First-principles data

Crystal & Space group & System & Functional & Remark & Isotropic hyperfine coupling constant of ¹⁷⁷Hf [MHz] & ¹⁷⁷Hf anisotropic hyperfine parameter b (A∥ = a + 2b) [MHz] \\
\hline
monoclinic HfO$_{2}$ & P2$_{1}$/c & Os on the Hf site, charge +3, spin 1/2, about C1 symmetry, nucleus: Hf with 7 O at 2.03 to 2.27 Å, 3.46 Å from the atom with the most spin & DD-PBE0 on HSE06 geometries & hardly checked against measurements for such a metal; the isotropic part lacks core polarization & 16.1 & 1.91 \\